Calculated properties

Q: What does HSE give for a (10-10) slab of LiYbCu2P2 (P-3m1) (film 3.4 angstroms in thickness) (remark: doubtful: it includes the strain energy of another functional's geometry)?
A: The surface formation energy is 1.41 J/m2.

Task: estimate the GGA-PBEsol result for a (11-20) slab of CaZrP2 (R3m) (film 3.8 angstroms in thickness).
Answer: surface formation energy 1.02 J/m2